First-principles data

We ran optB86b-vdW on monoclinic Nb2Y2C3 (#12) and found that its N(E) within ~0.2 eV of E_F is 0.502 states/eV per atom.
When the orthorhombic AgYSrSSe2(110) surface (#63) (11.8 Å film) is calculated with PBEsol, the specific surface energy is 0.72 J/m2.
When trigonal InCr2Cl6 (#162) is calculated with r²SCAN+rVV10, the N(E) within ~0.2 eV of E_F is 0.773 states/eV per atom, the spin polarisation in the vicinity of the Fermi level is 100 % and the largest local magnetic moment (spin contribution) is 3.279 Bohr magnetons.
We ran HSE12s on As substituting for Cr in TiCr2 (Fd-3m) (1 in 16) (remark: doubtful: the average over energy may be far from the value at the Fermi level itself, and can even change the other way) and found that its N(E) within ~0.4 eV of E_F is 0.540 states/eV per atom.
When the (001) facet of marrite (PbAgAsS3) (10.9 Å film) is calculated with HSE06, the VBM depth below vacuum is 5.95 eV.
We ran SCAN on a neutral vacant Ir site in tetragonal Ir2CaSiGe (#107) (25-atom cell) and found that its N(E) within ~0.4 eV of E_F is 0.317 states/eV per atom.
When Nb2MnPd (P4/mmm) is calculated with BEEF-vdW, the N(E) within ~0.4 eV of E_F is 0.868 states/eV per atom.
We ran r²SCAN on neutral Au on the Nb site in tetragonal AuPt9Nb2 (#123) (24-atom cell, from the pure elements) and found that its E_f is 3.36 eV.
When BaSr2RuSb2O6 (P3m1) is calculated with PBEsol+DMFT, the largest long-lived d-shell local moment in the paramagnetic state is 0.051 Bohr magnetons, the maximum equal-time d-shell moment is 1.016 Bohr magnetons and the quasiparticle mass renormalization is 1.039.
When monoclinic In2ZnPd8 (#12) is calculated with r²SCAN, the computed band gap E_g is 0.00 eV.
We ran rMGGAC on a neutral Al interstitial in hexagonal ordered SrGa1.5Al0.5 (#187) (24-atom cell) and found that its N(E) within ~0.4 eV of E_F is 0.396 states/eV per atom.
When the (0001) surface of Ta2Mo3 (R-3m) (4.6 Å film) is calculated with r²SCAN+SOC, the WF is 3.58 eV.
We ran PBEsol on tetragonal Y2La3Mg (#123) and found that its atomic volume is 31.9 A^3/atom.
When monoclinic CuRaB2O5 (#5) is calculated with PBEsol+U, the computed HOMO-LUMO energy gap ΔE_HL is 2.350 eV.
We ran MEAM (force field) on the orthorhombic Pd3Co4(100) surface (#71) (5.2 Å film) and found that its specific surface energy is 1.98 J/m2.
When Fe-site Rh in CuAl2-type iron distannide (1 in 8) is calculated with PET-OMat-S (machine-learned potential) (remark: not the ground state), the substitution energy E_sub is -1.01 eV.
When the (100) surface of InGaAs2 (P-4m2) (14.5 Å film) is calculated with HISS, the EA is 3.99 eV.
When N-site P in trigonal Hf6N2O (#162) (1 in 6) is calculated with HSE06, the substitution energy E_sub is 1.93 eV.
We ran r²SCAN+rVV10 on rhombohedral VBaF6 (#166) (remark: doubtful) and found that its m_h* (harmonic average over directions) is 8.518 m0.
We ran HISS+SOC on a neutral S vacancy (site 1 of 3) in TaSnS3Se (P3m1) (24-atom cell) and found that its N(E) within ~0.4 eV of E_F is 0.096 states/eV per atom.
We ran r²SCAN on cubic Ca2RbCsH6 (#225) and found that its m_h* (harmonic average over directions) is 1.144 m0, its Voigt–Reuss–Hill shear modulus is 20.78 GPa, its polycrystalline Young's modulus (Hill) is 48.97 GPa, its ΔE_mix vs. Pm-3m RbCaH3 and Pm-3m CsCaH3 is 1.292 meV per atom, its VRH Poisson's ratio is 0.178 and its isotropic aggregate V_P is 4.467 km s⁻¹.
We ran LDA on Ta-site Hf in AlB2-type tantalum diboride (#191) (1 in 8) and found that its N(E) within ~0.4 eV of E_F is 0.305 states/eV per atom.
We ran HSE03 on the tetragonal ZnPt4Fe(110) surface (#123) (3.9 Å film) and found that its net magnetic moment μ is 0.75 μB/atom.
We ran r²SCAN+rVV10 on a neutral vacant W site (site 1 of 8) in trigonal ordered Ta0.75Nb0.25W2 (#156) (36-atom cell, from the pure elements) (remark: doubtful: it includes the strain energy of another functional's geometry) and found that its E_f is 4.37 eV.
We ran r²SCAN+rVV10 on Pd substituting for Cu in Cu2CdGeTe4 (I-42m) (1 in 8) (remark: doubtful: it includes the strain energy of another functional's geometry) and found that its substitution energy E_sub is 0.28 eV.
We ran PET-OMat-S+D3(BJ) (machine-learned potential) on a neutral Rh interstitial in rhombohedral RhCdF6 (#148) (32-atom cell, from the pure elements) and found that its E_f is 0.31 eV.
We ran PET-OMAD-S+D3(BJ) (machine-learned potential) on pilsenite (Bi4Te3) (R-3m) and found that its E_f is -0.17 eV atom⁻¹.
We ran HSE06 on Al-site Cd in monoclinic AlIn2 (#15) (1 in 8) (remark: doubtful) and found that its N(E) within ~0.4 eV of E_F is 0.360 states/eV per atom.
We ran r²SCAN on a neutral vacant K site in monoclinic LaKSiSe4 (#4) (28-atom cell) and found that its average outward displacement of the defect's nearest neighbors is 0.008 angstrom and its maximum atomic displacement in the host lattice is 0.136 angstrom.
When rhombohedral Au2GeSb (#166) is calculated with HISS, the computed band gap E_g is 0.00 eV.
When Ge substituting for In (site 1 of 3) in In3BAs2Sb2 (P1) (1 in 12) is calculated with r²SCAN, the unit cell dimension a is 4.215 angstrom, the unit cell dimension b is 7.294 angstrom, the length of lattice vector c is 7.435 angstrom, the average bond length at the dopant site (4 nearest neighbors) is 2.577 angstrom and the relative change in volume per atom is -0.706 %.
When the tetragonal Al4Cr2Zr(101) surface (#139) (11.8 Å film) is calculated with r²SCAN, the WF is 4.56 eV.